When a Ti-for-Os substitution (TiOs) in OsAl intermetallic (space group #221) is calculated with RPBE on r2SCAN geometries (remark: not checked against measurements), the dissolution energy of Ti with elemental bulk Ti and Os as reference states is -0.21 eV.
We ran PBEsol + harmonic transition-state theory on rescaled r2SCAN geometries and vibrations on Cl diffusing interstitially in Au (space group #225) (HCl and H2 partial pressures of 1 bar each, dilute-solution approximation, compound formation neglected) (remark: not checked against measurements; the small cell strains the interstitial, raising its energy; the small cell strains the saddle, raising its energy; the barrier differs much at the rougher settings that chose the path) and found that its log10 permeability in atoms/(m·s) at 100 °C is -46.2, its log10 permeability in atoms/(m·s) at 400 °C is -17.5 and its log10 permeability in atoms/(m·s) at 800 °C is -4.2.
We ran HSEsol on the Be-vacancy pair (BeB–VB) in cubic AsB (space group #216) (ground-state configuration in each charge state) (remark: the spin is unsure; not checked against measurements) and found that its relaxation volume of the defect with charge -1, electron chemical potential at the VBM is 1.5 Å³, its defect relaxation volume in charge state -1 at EF = E_CBM is 2.5 Å³, its (dE_f/dε_∥)_min over orientations, (001) biaxial strain, tension positive, q = -1, EF = E_VBM is -113 meV/%, its maximum dE_f/dε over defect orientations for biaxial tensile strain in the (001) plane, q = -1, EF at the VBM is 161 meV/%, its strain derivative of the defect formation energy for uniaxial stress along [110] (tensile strain positive), charge state -1, EF at the VBM, minimum over defect orientations is -60 meV/% and its maximum strain derivative of the defect formation energy over orientations, uniaxial tension along [110], charge state -1, Fermi level at the VBM is 161 meV/%.
When an O atom (bonded to 3 Al at 1.74 to 1.90 Å; 3.6 Å into the amorphous Al2O3 from the electrode's outer plane) in a stack of amorphous Al2O3 capacitor with TaN(001) electrodes is calculated with LAK ΔSCF on r2SCAN geometries (remark: atoms' shifts narrowly missed their lab check; one small model of the interface; the stack has a lower, rebuilt form; the oxide's binding energies are probably too high), the O 1s BE (vs. EF, calibrated to one measured line) is 532.38 eV.
We ran r²SCAN on an O atom (bonded to 3 Zn; 2.93 Å from the defect) at an O vacancy holding one H (charge +1; as H on metal; the missing O was bonded to 4 Zn; nearest metals Zn at 2.0 Å, Zn at 2.0 Å, Zn at 2.9 Å, Zn at 2.9 Å and Zn at 3.3 Å) in amorphous In-Ga-Zn oxide (In:Ga:Zn = 1:3:6) (remark: such values missed their lab check; a learned potential made the glass) and found that its ¹⁷O quadrupolar coupling constant C_Q is 2.47 MHz and its ηQ is 0.80.
When a pair made of a vanadium-for-Si substitution and the C vacancy in 4H-CSi (space group #186) (C(h) and Si(h) sites, total moment 0 μB at q = -1 and 1 μB at q = -2, metastable geometry at q = -2) is calculated with HISS (remark: such values missed their lab check), the free-to-bound emission linewidth at 0 K (hole capture in charge state -2) is 0.37 eV.
When an O atom (bonded to 1 In, 1 Ga and 1 Zn; 3.01 Å from the defect) at an O vacancy with one H 3.9 Å away (charge -1; as H on metal; the missing O was bonded to 1 In, 2 Ga and 1 Zn; the metals nearest to the vacant site are Zn at 1.5 Å, Ga at 1.8 Å, Ga at 2.1 Å, Zn at 2.6 Å and In at 3.6 Å) in amorphous In-Ga-Zn oxide (In:Ga:Zn = 2:3:1) is calculated with HSE06 on r2SCAN geometries (remark: such values missed their lab check; a learned potential made the glass; metals trap two of the electrons, and in HSE06 such forms are almost never as stable as charge +1; the sign means little, as η is near 1), the ¹⁷O quadrupolar coupling constant C_Q is 4.62 MHz.
When the third transition state in the aqueous cleavage of the Si-N bond of SiH(OH)2-NHSiH3 (a cluster model of silicon nitride) by HF2⁻ with NH4⁺ (3 further explicit waters, etchant at 1 mol/L, its parts already together, associative path; at this point: Si-N breaks) is calculated with ωB97M-V/SMD//B3LYP-D4, the Wiberg bond index of the Si–N bond to the leaving group is 0.20, the intrinsic atomic orbital partial charge on the central silicon atom is 1.67 e and the charge of the departing N atom in the intrinsic atomic orbital basis is -0.98 e.
When the formation of Al(CH3)2* and H* from AlH(CH3)2* on the Al/Sc-terminated Al3Sc(111) slab with Cl preadsorbed at an areal density of 8.6 nm⁻² (in-plane cell area 1.16 nm²) is calculated with harmonic transition-state theory on optB88-vdW//rev-vdW-DF2 (remark: the same calculation in rev-vdW-DF2 missed its lab check on clean surfaces' barriers; the layer rearranges into a higher form than its reference, and a lower one may exist; the saddle has no imaginary mode on a rigid slab), the log10(k_rev/s⁻¹) at 300 °C, per site at unit coverages is 9.0.
When an O atom (bonded to 4 In; 3.07 Å from the defect) at an O vacancy with one H 3.3 Å away (charge -1; as H on metal; the missing O was bonded to 3 In; the metals nearest to the vacant site are In at 1.4 Å, In at 1.9 Å, In at 2.3 Å, In at 3.1 Å and In at 3.8 Å) in In2O3 in the amorphous state is calculated with r²SCAN (remark: not checked against measurements; a learned potential made the glass; metals trap two of the electrons, and in HSE06 such forms are almost never as stable as charge +1; without the cell's charged background, about 0.2 eV higher per unit of positive charge; with the core hole its sign may differ), the initial-state oxygen 1s core-electron binding energy minus its mean value in the film without defects is 0.24 eV and the initial-state O 1s core-level binding energy shift relative to the same atom in the defect-free structure is 0.04 eV.
We ran r2SCAN ΔSCF on an In atom (neighbours O at 1.98, 2.05, 2.13 and 2.14 Å; nearest metal Zn at 3.18 Å) in amorphous In-Zn mixed oxide with a molar In-to-Zn ratio of 1:5 (quenched structure 5, no defects) (remark: not checked against measurements; a learned potential made the glass) and found that its XPS chemical shift ΔEb of the In 3d level relative to its mean in the defect-free film is 0.21 eV.
We ran rev-vdW-DF2 on MnSn(CO)5Cl3 (solid) (molecular solid, P21/c, 8 f.u. per primitive cell) (remark: this method missed its lab check on differences between like compounds; this functional's sublimation energies depend on the pseudopotentials) and found that its sublimation energy excluding zero-point and thermal contributions is 99.9 kJ/mol, its enthalpy change on sublimation at 298 K is 94.1 kJ/mol, its ΔE (crystal → unrelaxed gas-phase molecules) is 103.4 kJ/mol and its intramolecular energy change on going from the crystal conformation to the relaxed gas-phase conformation is -3.5 kJ/mol.
When a Ga atom (bonded to 4 O; 2.78 Å from the defect) at interstitial H (charge -1; as a hydroxyl; nearest metals Ga at 2.5 Å, Zn at 2.6 Å, Zn at 2.7 Å, Zn at 2.8 Å and Ga at 2.8 Å) in amorphous Ga-Zn mixed oxide with a molar Ga-to-Zn ratio of 1:2 is calculated with LAK on r2SCAN geometries (remark: such values missed their lab check; a learned potential made the glass; metals trap two of the electrons, and in HSE06 such forms are almost never as stable as charge +1; the sign means little, as η is near 1), the gallium-71 quadrupolar coupling C_Q is 18.7 MHz.
We ran HSE06-D3(BJ)//r2SCAN+rVV10 on the reaction Si-H* + Sb(OEt)3 → Si-Sb(OEt)2* + EtOH (ligand exchange on a hydrogen-ended surface) on Si(100)-(2×1), with one H on each dimer atom (1.18 nm² cell) (remark: not checked against measurements) and found that its reactant adsorption energy (negative if bound) is -0.82 eV, its reaction energy with both reactants and products at infinite separation is -0.64 eV and its energy of reaction from isolated reactants to adsorbed products, before any product desorbs is -0.17 eV.
When the H-decorated V_Ga near the Si3N4/polar-face Al0.25Ga0.75N interface (3.2 Å inside Al0.25Ga0.75N from interface 1, where its (0001) metal face meets Si3N4) is calculated with HSE06 (remark: one site in one model; the defect moves or rebonds away from this site; includes a wider rearrangement of the stack; this method missed its lab check), the Fermi level position above the Al0.25Ga0.75N VBM where the stable charge state changes between +4 and 0 is 0.72 eV.
We ran rev-vdW-DF2 on atomic Al adsorbed on Al/Rh-terminated RhAl(110) precovered with 5.9 Cl per nm² (1.01 nm² cell) (remark: an adsorbed state may be short-lived) and found that its minimum adsorbate–surface Al–Rh distance is 2.39 Å and its shortest bond from adsorbate Al to surface Al is 2.85 Å.
When one adsorbed B atom on an Pd(111) substrate is calculated with r2SCAN+rVV10 (remark: this method missed its lab check on barriers; the slab's magnetism may be an artefact), the minimum activation energy for surface diffusion by hopping is 0.394 eV.
We ran rev-vdW-DF2 on (2,4-dimethylpentadienyl)(ethylcyclopentadienyl)ruthenium adsorbed on bare W(110) (undissociated, 0.88 molecules/nm²) (remark: the same calculation in r2SCAN+rVV10 missed its lab check; partly dissociated, with a bond stretched by over 18%) and found that its electronic adsorption energy ΔE_ads, exothermic negative is -3.97 eV.
When a free-standing (001) film of 6 cation layers cut from monoclinic (P21/c) HfO2 (2×1 cell, bare, doped with 1 Zr for Hf per 53 Å² cell, dopants in the outermost cation layer) is calculated with r2SCAN+rVV10 (remark: not checked against measurements), the ECN_av(Zr) is 4.5, the mean Zr bond distance is 2.048 Å, the mean Bader charge qB of zirconium is 2.60 e and the mean bond-vector change far from the dopant atoms is 0.00 Å.
When a bilayer of SnSSe (S-Sn-Se from the bottom) on ZrS2 midway between AbC AbC and AbC BcA stacking (sites lettered from the bottom, anions in capitals, strained to a common lattice) is calculated with r2SCAN+rVV10 (remark: not checked against measurements), the relative energy with respect to AbC AbC stacking is 21.30 meV per unit cell, the interlayer separation measured between the facing planes of atoms is 3.154 Å and the electrostatic potential difference (vacuum above minus vacuum below) is 297.9 mV.
We ran LC-ωPBE-D3(BJ)/SMD//B3LYP-D4 on the aqueous cleavage of the Si-O bond of Si(CH3)2-O in the ring Si(CH3)2O(SiH2O)2 (a cluster model of a low-k organosilicate) by HF2⁻ (associative attack at 1 molar etchant, with 3 more water molecules included explicitly) (remark: this method missed its lab check; the change with temperature is unreliable) and found that its log10(k_Eyring/s⁻¹) per bond at 80 °C with 1 mol/L etchant is -2.5.
When the recoil ejection of H from the surface of monolayer MoS2 with 1.4 H per nm² added (outward normal impulse on an outermost hydrogen atom bound to 1 surface sulfur atom, recoil energy 1.239 eV, one trajectory in a 1.40 nm² simulation cell at 0 K) is calculated with r2SCAN molecular dynamics, the H restoring force (t = 3.93 fs) is 1.40 eV/Å, the H restoring force (t = 10.21 fs) is 0.31 eV/Å, the H restoring force (t = 20.59 fs) is 0.09 eV/Å and the H restoring force (t = 31.17 fs) is 0.05 eV/Å.
When the B-N pair (BN–NB) in h-BN (space group #194) (at the measured lattice, charge -1, spin 1/2, about C1 symmetry, nucleus: B with 3 N at 1.44 to 1.48 Å, 4.03 Å from the atom with the most spin) is calculated with HSE06 (remark: this charge is never the stable one; in a test radical the isotropic part was over 25% off the all-electron value), the A(¹¹B) principal value (smallest in magnitude) is 0.81 MHz, the intermediate-magnitude principal value of the ¹¹B hyperfine tensor is 1.64 MHz, the boron-11 HFC principal value (largest in magnitude) is 11.8 MHz and the core-polarization correction to the ¹¹B Fermi-contact hyperfine coupling is -5.62 MHz.
We ran r2SCAN+rVV10 on a C atom (in a molecule with no bond to the surface; bonded to H, 2 C and Ru; one of 8 alike) of intact adsorbed Ru(EtCp)2 on hydroxylated α-Al2O3 (0001) facet with bridge-bonded OH at a surface concentration of 15.3/nm² (0.73 nm⁻² coverage) and found that its interatomic distance between bonded C and H atoms is 1.08 Å, its bonded C–C distance is 1.43 Å, its interatomic distance between bonded C and Ru atoms is 2.19 Å and its vertical offset Δz from the highest non-H atom of the pre-adsorption surface is 3.1 Å.
When a C atom (in C3H9Si; bonded to 3 H and Si, and to Y of the surface) of reacted SiMe3Cl (split into C3H9Si (on O and Y) and Cl (on Y)) on clean bixbyite Y2O3(111) surface (0.52 nm⁻² coverage) is calculated with r2SCAN ΔSCF on r2SCAN+rVV10 geometries (remark: not checked against measurements; other products may be lower), the ΔBE(C 1s) vs. C bonded to 3 H and 1 Si in Me3SiCl(g) is -0.52 eV, the initial-state effect on the C 1s CLBE shift, referenced to C bonded to 3 H and Si in SiMe3Cl vapor is 0.61 eV and the screening contribution to the C 1s binding-energy shift relative to C bonded to 3 H and Si in chlorotrimethylsilane vapour is -1.13 eV.
We ran HSE06 on r2SCAN geometries on a Ga atom (bonded to 4 O; 3.61 Å from the defect) at an O vacancy (charge 0; the missing O was bonded to 3 In and 1 Ga; nearest metals Ga at 1.6 Å, In at 2.1 Å, In at 2.6 Å, In at 2.6 Å and Ga at 3.6 Å) in amorphous In-Ga mixed oxide with a molar In-to-Ga ratio of 1:1 (remark: such values missed their lab check; a learned potential made the glass) and found that its gallium-71 quadrupolar coupling C_Q is 15.9 MHz.
When a Zn atom (bonded to 4 O; 3.84 Å from the defect) at interstitial H (charge +1; as a hydroxyl; nearest metals In at 2.6 Å, In at 2.7 Å, In at 2.7 Å, In at 2.8 Å and In at 2.9 Å) in amorphous In-Zn mixed oxide with a molar In-to-Zn ratio of 1:1 is calculated with r²SCAN (remark: such values missed their lab check; a learned potential made the glass), the C_Q (e²qQ/h) of ⁶⁷Zn is 9.8 MHz and the ηQ is 0.42.
We ran RPBE on r2SCAN geometries on Sc diffusing by the vacancy mechanism in Ni2Si (nickel silicide) (space group #62) (Ni sublattice, paired with V_Ni, lattice parameters b < a < c, rich limits at the elemental references or the onset of spontaneous vacancy formation, other compounds not considered) (remark: the same calculation in r2SCAN missed its lab check; diffusion in real samples may be far faster) and found that its diffusion activation energy at the equilibrium vacancy concentration under Ni-rich conditions is 2.54 eV and its diffusion activation energy at the equilibrium vacancy concentration under Si-rich conditions is 1.77 eV.
When a C atom (bonded to 3 H, and to 2 Mo of the surface) of intact adsorbed AlHMe2 on adsorbate-free Mo(110) (0.89 nm⁻² coverage) is calculated with RPBE ΔSCF on r2SCAN+rVV10 geometries (remark: its lab check passed, but had no case like this; partly dissociated, with a bond stretched by over 18%; at best metastable, as a reacted form is lower), the C 1s binding energy (referenced to the Fermi level, calibrated to one measured line) is 284.12 eV.
We ran optB88-vdW on rev-vdW-DF2 geometries on an ordered monolayer of the carboxylic acid C13H23F3O2 (R-COOH → RCOO* + ½ H2, R = 12,12,12-trifluorododecyl) on bare Pt(111) substrate (areal density 5 nm⁻², 1-molecule supercell) (remark: this kind of calculation missed its lab check; such changes were mostly too negative; noisy by about 0.05 eV) and found that its work function shift ΔΦ on coating is -0.27 eV.
When Ir(CH2CHCH2)3 adsorbed on O-precovered Ir(111) with 5.0 O atoms per nm² (in-plane cell area 1.61 nm²) is calculated with optB88-vdW//rev-vdW-DF2 (remark: the same calculation in rev-vdW-DF2 missed its lab check on clean surfaces), the adsorbate binding energy (negative = attractive) is -1.46 eV and the ΔE_ads relative to the clean surface (positive = weaker adsorption) is -0.05 eV.
When the recoil ejection of OH from the surface of hydroxylated anatase TiO2(001), with 4.7 terminal OH per nm² (OH recoiling as a unit along the outward normal, bound to the surface by 1 O–Ti bond, its O initially 0.75 Å below the uppermost atom, 1.28 nm² supercell at 0 K) is calculated with PBEsol on r2SCAN geometries (remark: not checked against measurements), the frozen-geometry removal energy E_rem of neutral OH is 5.58 eV.